Calculated properties

Formula; Symmetry; Case; Method; Electron band mass [m0]
Ca2WTeO8; I-4, tetragonal; -3% biaxial strain in the (100) plane, other dimensions held; PBEsol; 1.16
InAlS3; P6_3/mmc, hexagonal; -; PBE+D3(BJ); 0.15